Calculated properties

Task: estimate the r²SCAN result for orthorhombic Ho$_{5}$Pt$_{4}$ (space group Pnma).
Answer: electrons per atom (filled shells, Ho 5d) 2.0, band centre from the Fermi level (filled shells, Ho 5d) -2.87 eV, electrons per atom (filled shells, Pt 5d) 9.0 and band centre from the Fermi level (filled shells, Pt 5d) -3.74 eV

Q: What does r²SCAN give for monoclinic Ag$_{2}$In$_{4}$Sn (space group Cm)?
A: The electrons per atom (filled shells, Sn 5s) is 1.5, the band centre from the Fermi level (filled shells, Sn 5s) is -7.01 eV, the electrons per atom (filled shells, Sn 5p) is 2.5 and the band centre from the Fermi level (filled shells, Sn 5p) is -3.05 eV.

Q: What does r2SCAN+rVV10 give for rhombohedral Tl(IO$_{3}$)$_{3}$ (space group R-3)?
A: The electrons per atom (filled shells, O 2p) is 4.9 and the band centre from the valence band top (filled shells, O 2p) is -2.13 eV.

Q: What does r2SCAN+rVV10 give for tetragonal CsNa$_{2}$Cd$_{2}$Cl$_{7}$ (space group I4/mmm)?
A: The electrons per atom (filled shells, Cs 5p) is 6.0, the band centre from the valence band top (filled shells, Cs 5p) is -5.72 eV, the electrons per atom (filled shells, Cd 4d) is 10, the band centre from the valence band top (filled shells, Cd 4d) is -6.58 eV, the electrons per atom (filled shells, Cl 3p) is 5.7 and the band centre from the valence band top (filled shells, Cl 3p) is -1.22 eV.

Q: What does r²SCAN give for orthorhombic PrV$_{2}$O$_{6}$(IO$_{3}$) (space group Pbcm)?
A: The electrons per atom (filled shells, O 2p) is 4.8 and the band centre from the valence band top (filled shells, O 2p) is -2.13 eV.

Task: estimate the r²SCAN result for monoclinic Ca$_{2}$MgAu$_{2}$Al$_{3}$ (space group Cm).
Answer: electrons per atom (filled shells, Au 5d) 9.6, band centre from the Fermi level (filled shells, Au 5d) -5.58 eV, electrons per atom (filled shells, Al 3p) 2.8 and band centre from the Fermi level (filled shells, Al 3p) -2.68 eV

Q: What does r²SCAN give for monoclinic Rb$_{3}$K$_{2}$OsO$_{6}$ (space group C2/m)?
A: The electrons per atom (filled shells, Rb 4p) is 5.9, the band centre from the valence band top (filled shells, Rb 4p) is -11.85 eV, the electrons per atom (filled shells, K 3p) is 5.9, the band centre from the valence band top (filled shells, K 3p) is -13.75 eV, the electrons per atom (filled shells, Os 5d) is 4.8 and the band centre from the valence band top (filled shells, Os 5d) is -6.12 eV.

Task: estimate the r²SCAN result for monoclinic Y$_{2}$Sc$_{3}$Ni$_{2}$ (space group C2/m).
Answer: electrons per atom (filled shells, Y 4d) 2.2, band centre from the Fermi level (filled shells, Y 4d) -1.37 eV, electrons per atom (filled shells, Sc 3d) 1.8, band centre from the Fermi level (filled shells, Sc 3d) -1.40 eV, electrons per atom (filled shells, Ni 3d) 8.9 and band centre from the Fermi level (filled shells, Ni 3d) -2.16 eV